Calculated properties

Within GGA-PBEsol, the sodium iron manganese oxide NaFeMnO4 (space group Imma, orthorhombic) (+0.75% uniaxial strain along [001]) is found to have a net spin moment of 0.27 μ_B/atom.
HfVN2F2 (space group Pm, monoclinic) was studied in RPBE, where its net spin moment equals 0.17 μ_B/atom.